Calculated properties

monoclinic Zn₅Au₅Ag₂ in C2/m, #12 by r2SCAN meta-GGA -> interband ε2 averaged over 800–2500 nm 38
CaTaO2N in I4/mcm by r2SCAN meta-GGA -> average volume per atom 12 Å^3/atom
orthorhombic Co₂VZr₂ in Immm, #71 by r2SCAN meta-GGA -> Bader volume averaged over Zr sites 14.9 Å³, Bader volume averaged over V sites 13.4 Å³, Bader volume averaged over Co sites 17.8 Å³
orthorhombic BiGd₃O₄Br₄ in Amm2, #38 by r²SCAN+rVV10 -> convex hull distance ΔE_hull 0.0 meV atom⁻¹, cohesive energy 5.47 eV atom⁻¹, crystal density 7.20 g cm⁻³, ΔHf (incl. SOC) -2.700 eV atom⁻¹
YMg2Cu4 in I4/mmm by r2SCAN meta-GGA -> ρλ along the worst axis 11.3 ×10⁻¹⁶ Ω m²
Ca3TeO6 in P21/c by HSE06 hybrid DFT -> calculated energy band gap 5.5 eV
hexagonal NbGaS₂ in P6̄m2, #187 by r2SCAN meta-GGA -> Vzz(Ga) -1.85 ×10²¹ V/m², EFG asymmetry parameter η at the Ga site 0.00, abs(CQ) for Ga 7.66 MHz, frequency of the uppermost Ga NQR line 3.83 MHz, Vzz(Nb) -4.64 ×10²¹ V/m², EFG asymmetry parameter η at the Nb site 0.00
monoclinic Ag₃TlNa₂Cl₆ in C2/m, #12 by r²SCAN+rVV10 -> E(VB) − E(VB−1) 0.69 eV
Ba3Cr(BO3)3 in R-3 by r²SCAN+U -> B–O nearest-neighbor distance 1.37 Å, Cr–O nearest-neighbor distance 2.00 Å, Ba–O nearest-neighbor distance 2.71 Å
CuPt-ordered InSb₀.₅As₀.₅ by r²SCAN+rVV10 -> mean net atomic charge of In from Bader analysis 0.68 e, mean net atomic charge of Sb from Bader analysis -0.55 e, mean net atomic charge of As from Bader analysis -0.81 e
orthorhombic Zn₆Au₅Ag in Cmmm, #65 by r2SCAN meta-GGA -> Bader volume averaged over Ag sites 16.9 Å³, Bader volume averaged over Au sites 20.2 Å³, Bader volume averaged over Zn sites 11.6 Å³
orthorhombic MnSeO₄ in Pmn2₁, #31 by r²SCAN+U -> electron effective mass along the c axis 0.47 m₀, electron effective mass along b 0.49 m₀, a-axis electron effective mass 0.50 m₀
orthorhombic Ga₃Cu₅ in Cmmm, #65 by r2SCAN meta-GGA -> average volume per atom 13 Å^3/atom
tetragonal Rh₂ScY in P4/mmm, #123 by r2SCAN meta-GGA -> reflectance dip wavelength 450 nm, reflectance at the dip minimum 30 %
orthorhombic Ga₃PtLa₂ in Pmm2, #25 by r2SCAN meta-GGA -> n(La 5d) per atom summed over filled states 1.9, lanthanum 5d band centre (filled states only, Fermi level at zero) -2.24 eV, n(La 4f) per atom summed over filled states 0.2, lanthanum 4f band centre (filled states only, Fermi level at zero) -1.60 eV, n(Pt 5d) per atom summed over filled states 8.9, platinum 5d band centre (filled states only, Fermi level at zero) -3.37 eV
rhombohedral GaNi₁₆Y₂ in R3m, #160 by r2SCAN meta-GGA -> K0 170 GPa